monoclinic hafnium oxide, Mg_{Hf} center, charge -1, spin 1/2, about C1 symmetry, nucleus: O with 3 Hf at 2.04 to 2.18 Å, 2.71 Å from the atom with the most spin
functional: r2SCAN on HSE06 geometries
remark: this charge is never the stable one; the sign means little, as η is near 1
¹⁷O quadrupolar coupling constant CQ: 1.25 MHz

α-quartz silica, (As_{Si}–Al_{Si}) defect complex, charge +1, spin 1/2, about C1 symmetry, nucleus: O with 1 Si at 1.60 Å and 1 Al at 1.68 Å, 2.77 Å from the atom with the most spin
functional: r2SCAN on HSE06 geometries
remark: HSE06, which gave the structure, may spread the hole too far
¹⁷O quadrupolar coupling constant CQ: -2.73 MHz
site spin magnetisation (Voronoi-cell integration): 0.114 electrons